DFT results

Ga2ZnZr in P4/mmm, no. 123, (111) facet by RPBE => RPBE molecular adsorption energy of H2 -0.27 eV
YGe3 in Cmcm, no. 63, (131) facet by RPBE => RPBE molecular adsorption energy of H2 -0.08 eV
Rh4Sc5Si10 in P4/mbm, no. 127, (110) facet by RPBE => RPBE molecular adsorption energy of H2 -0.15 eV
Zr2NbB6 in P6/mmm, (10-13) surface by RPBE => RPBE molecular adsorption energy of H2 -0.17 eV